DFT results

[DFT-HSE06] tetragonal perovskite barium metatitanate, platinum-for-titanium substitution (remark: the perfect host is probably unstable at 0 K; this charge state isn't settled): distance from the Pt atom to its nearest neighbour, O (charge +4) = 1.88 Å, displacement of the Pt atom from the lattice site (charge +4) = 0.16 Å, distance from the Pt atom to its nearest neighbour, O (charge +2) = 1.86 Å, displacement of the Pt atom from the lattice site (charge +2) = 0.18 Å, distance from the Pt atom to its nearest neighbour, O (charge +1) = 1.95 Å, displacement of the Pt atom from the lattice site (charge +1) = 0.17 Å
[rev-vdW-DF2] CCHCHCHC* → CCHCHCC* + H* on Al-precovered Al/Co-terminated CoAl(110) (13.2 Al/nm²), 0.91 nm² cell (remark: the surface itself rearranges): C-H distance in the transition state (breaking bond) = 1.55 Å, magnitude of the transition state's imaginary frequency (rigid slab) = 774 cm-1, net Bader charge on the adsorbate in the transition state = -3.86 e, zero-point correction to the forward barrier = -0.20 eV
[HSE06-D3(BJ)//r²SCAN+rVV10] Ge(111), with one H on each top Ge atom, etch step Cl2(g) → Cl (on a further Ge) + Cl (on a further Ge), with the surface's Ge-Ge and Ge-Ge parted, and Ge-H formed (the first reaction of Cl2 near the Ge-Ge back bond of (*Ge)2GeCl2; once the site has reacted with 1 HCl), 1.25 nm² cell (remark: r2SCAN+rVV10 missed its lab check on barriers; a lower path may exist; another bond may react more easily; its electronic state is in doubt): activation barrier (from the adsorbed state) = 0.92 eV, transition-state energy (relative to the separated reactants) = 0.63 eV, reverse barrier = 1.48 eV, overall barrier (largest rise from any state to a later one) = 0.92 eV
[ωB97M-V/C-PCM//B3LYP-D4] the aqueous cleavage of the Ge-O bond of Ge(OH)-OGeOH (a cluster model of GeO) by HCl, 3 further explicit waters, etchant at 1 mol/L, its parts already together, an alternative to the lowest path found, associative path (remark: this method missed its lab check; rough, as a constrained structure stands in for a saddle): Gibbs energy barrier at 25 °C (largest rise from the reactants or any minimum reached first) = 25.4 kJ/mol